DFT results

| Formula | Space group | Case | measured | Functional | Remark | Result |
|---|---|---|---|---|---|---|
| PdSeS | P3m1, no. 156 | - | - | r²SCAN | - | near-Fermi-level density of states (DOS, window half-width ≈ 0.4 eV) 0.334 states/eV per atom |
| ScPtIn2 | I4/mmm | (100) surface, 9.0 Å film | - | r²SCAN | - | mean nearest-neighbor separation 2.834 Å; z_max − z_min of the slab's atomic positions 7.516 Å; minimum interatomic distance 2.644 Å |
| pseudobrookite-type Sc2TiO5 | - | - | - | r2SCAN+D3(BJ) | - | calculated electronic band gap 3.6 eV |
| Na3AsS4 (sodium thioarsenate) | Pmn21, no. 31 | - | - | GGA-PBEsol | - | median energy of optical excitations 6.278 eV |
| YCuOSe | P4/nmm | (100) surface, 9.6 Å film | bulk YCuOSe (tetragonal, P4/nmm): optical gap 2.58 eV (powder, direct, diffuse reflection) | LDA | - | calculated minimum direct band gap 0.731 eV |
| IrRhNi2Al4 | R-3m | (11-20) surface, 10.4 Å film | - | HSE | doubtful: it includes the strain energy of another functional's geometry | surface energy σ 1.6 J/m2 |
| Ag3BiTe4 (010) surface | Pmn21, no. 31 | slab thickness = 15.5 Å | - | GGA-PBEsol | - | surface energy σ 0.2 J/m2 |
| ZrNb3Fe4P4 | Pm, no. 6 | - | - | r²SCAN | - | heat of formation -0.8 eV/atom |
| wurtz-stannite MgCu2SiSe4 | - | B replacing Si, 1/4 substitution | - | r²SCAN | - | energy of substitution 1.3 eV |
| BeZnSi2As4 | I-4 | - | - | PET-MAD-S 1.6 (machine-learned potential) | - | G_VRH 51.55 GPa; Hill Young's modulus EH 125.4 GPa; elastic tensor component C11 120.3 GPa; elastic tensor component C12 49.72 GPa; elastic tensor component C13 50.10 GPa; elastic tensor component C33 121.8 GPa |
| Zr2GaN | R3m, no. 160 | neutral vacant Ga site, 28-atom cell, μi = μi(pure element) | - | GGA-PBEsol | - | defect formation energy 2.9 eV |
| Ca3PdAl3Ge2 | P-62m | - | - | HSE | - | heat of formation -0.7 eV/atom |